Calculated properties

crystal & symmetry & functional & result \\
\hline
Bi₂ZnCrO₆ & P1 & r2SCAN+U & hole mass (at 6° from [01−1]) 1.4 m_e; hole mass (at 12° from [1−1−1]) 3.6 m_e; hole mass (at 11° from [111]) 15 m_e \\
GeAt₂ & R-3m & r2SCAN+rVV10 & hole mass (in the ab plane) 1.0 m_e; hole mass (along c) 0.82 m_e \\
K₂ThSe₃ & C2/m & r2SCAN+rVV10 & hole mass (along a) 2.6 m_e; hole mass (along b) 3.4 m_e; hole mass (normal to the ab plane) 8.6 m_e \\
Rb₄As₂S₅ & Cm & r2SCAN+rVV10 & hole mass (at 4° from [101]) 3.0 m_e; hole mass (at 14° from [10−1]) 5.0 m_e; hole mass (along b) 5.1 m_e \\
MnZrSe₃ & C2/m & r2SCAN & hole mass (at 12° from [101]) 0.46 m_e; hole mass (along b) 1.1 m_e; hole mass (at 12° from [10−1]) 1.1 m_e \\
Nd₄FeOS₆ & P6₃mc & r2SCAN & hole mass (in the ab plane) 38 m_e; hole mass (along c) 7.1 m_e \\
Cs3RhO3 & Cmcm & r2SCAN+rVV10 & hole mass (along c) 2.0 m_e; hole mass (along a) 24 m_e \\
manganese(II) titanate (MnTiO₃) & Pnma & r2SCAN+U & hole mass (along c) 2.7 m_e; hole mass (along a) 5.4 m_e; hole mass (along b) 12 m_e \\
RaAm(CO₃)₂F & R-3m & r2SCAN & hole mass (in the ab plane) 8.7 m_e \\
Ag₅BiF₈ & I-4 & r2SCAN & hole mass (in the ab plane) 11 m_e; hole mass (along c) 20 m_e \\
RaPb2(CO3)2F2 & R-3m & r2SCAN+rVV10 & hole mass (in the ab plane) 0.90 m_e \\
NaBS₂O₈ & P2/c & r2SCAN & hole mass (at 8° from [10−1]) 4.1 m_e; hole mass (at 21° from the normal to the bc plane) 5.5 m_e; hole mass (along b) 8.5 m_e \\
nickel ultraphosphate (NiP₄O₁₁) & P-1 & r2SCAN+U & hole mass (at 14° from the normal to the ab plane) 2.2 m_e; hole mass (at 11° from [1−10]) 4.3 m_e \\
Na5AcO4 & C2/m & r2SCAN & hole mass (at 23° from [101]) 0.61 m_e; hole mass (along b) 15 m_e \\
CaMn₅Cl₁₂ & C2/m & r2SCAN+U+rVV10 & hole mass (along b) 3.2 m_e; hole mass (along a) 3.2 m_e \\
C28H26N4O4 & P-1 & r2SCAN+rVV10 & hole mass (at 11° from a) 5.8 m_e; hole mass (at 13° from the normal to the ac plane) 26 m_e \\